First-principles data

According to rev-vdW-DF2, adsorbed TaHI4 + adsorbed H → adsorbed TaI4 + adsorbed H2 on Al-terminated Al3Ta(110) has a transition-state Ta–H bond length for the bond being broken of 2.48 angstrom, a transition-state H–H distance for the bond being formed of 1.05 angstrom, an imaginary frequency of the transition state (magnitude, rigid slab) of 1075 1/cm, a net Bader charge of the adsorbate at the transition state of -2.50 e and a ZPE correction to the forward barrier of -0.07 eV.